Calculations on zinc on the silicon site (ZnSi) in β-Si3N4 (charge 0, spin 1, about Cs symmetry, nucleus: N with 2 Si at 1.66 to 1.67 Å and 1 Zn at 1.89 Å, 3.17 Å from the atom with the most spin, mean of 2 alike) with HSE06 yield an isotropic hyperfine parameter A_iso of ¹⁴N of 1.61 MHz, an axial part b of the ¹⁴N hyperfine interaction (A∥ = a_iso + 2b) of 1.02 MHz, an e²Qq/h (¹⁴N) of -1.53 MHz, an electric field gradient asymmetry parameter of 0.14, a Voronoi spin population of the atom of 0.045 electrons and an atomic s spin population ρs (PAW sphere) of 0.002 electrons.
With PBEsol on HSE06 geometries, we obtain for F on O's site next to a vacancy of Si in Si2N2O in Cmc21 (charge -1, spin 1, about C1 symmetry, nucleus: N with 2 Si at 1.69 to 1.71 Å, 3.04 Å from the atom with the most spin) an isotropic hyperfine parameter A_iso of ¹⁴N of 18.8 MHz, an axial part b of the ¹⁴N hyperfine interaction (A∥ = a_iso + 2b) of 13.7 MHz, an e²Qq/h (¹⁴N) of 3.54 MHz and a Voronoi spin population of the atom of 0.657 electrons.
With PBEsol on HSE06 geometries, we obtain for zinc on the gallium site (ZnGa) in GaN (charge 0, spin 1/2, about Cs symmetry, nucleus: N with 3 Ga at 1.94 to 1.95 Å and 1 Zn at 2.15 Å, with the most spin) an isotropic hyperfine parameter A_iso of ¹⁴N of 6.89 MHz, an axial part b of the ¹⁴N hyperfine interaction (A∥ = a_iso + 2b) of 9.57 MHz, an e²Qq/h (¹⁴N) of 0.71 MHz and a Voronoi spin population of the atom of 0.202 electrons.
With PBEsol on HSE06 geometries, we obtain for germanium on the nitrogen site (GeN) in AlN (charge +1, spin 1, about Cs symmetry, nucleus: N with 4 Al at 1.86 to 1.90 Å, 3.05 Å from the atom with the most spin, mean of 2 alike) an isotropic hyperfine parameter A_iso of ¹⁴N of 7.10 MHz, an axial part b of the ¹⁴N hyperfine interaction (A∥ = a_iso + 2b) of 2.24 MHz, an e²Qq/h (¹⁴N) of 0.26 MHz and a Voronoi spin population of the atom of 0.091 electrons.
With r2SCAN on HSE06 geometries, we obtain for a defect pair of an interstitial hydrogen atom and a boron-site vacancy (H_{i}–V_{B}) in hexagonal BN (at the measured lattice, charge 0, spin 1, about C2v symmetry, nucleus: N with 3 B at 1.44 to 1.45 Å, 2.36 Å from the atom with the most spin, mean of 2 alike, the higher in isotropic coupling's size of 2 such) (remark: in a test radical the isotropic part was over 25% off the all-electron value) an isotropic hyperfine parameter A_iso of ¹⁴N of 7.51 MHz and an axial part b of the ¹⁴N hyperfine interaction (A∥ = a_iso + 2b) of 1.67 MHz.